elementary step AlH2(dmap)(ads) → AlH2(ads) + dmap(ads) on Ni2Al3(10-11) with Al termination, dmap: 1-dimethylamino-2-propoxide / rev-vdW-DF2 (remark: the surface itself rearranges; the barrier may be too low, as DFT didn't follow the whole path; DFT didn't follow the whole path) / breaking Al-O bond distance at the TS: 2.51 Å / transition-state imaginary-mode wavenumber with immobile slab atoms, sign dropped: 77 cm^-1 / net atomic Bader charges summed over the adsorbate in the transition state: -0.99 e / ΔZPE‡ (forward): -0.07 eV
the reaction AlH2(hfac)* → AlH2* + hfac* on Cu(111), hfac: hexafluoroacetylacetonate / rev-vdW-DF2 (remark: DFT didn't follow the whole path) / breaking Al-O bond distance at the TS: 3.96 Å / transition-state imaginary-mode wavenumber with immobile slab atoms, sign dropped: 32 cm^-1 / net atomic Bader charges summed over the adsorbate in the transition state: -0.20 e / ΔZPE‡ (forward): -0.03 eV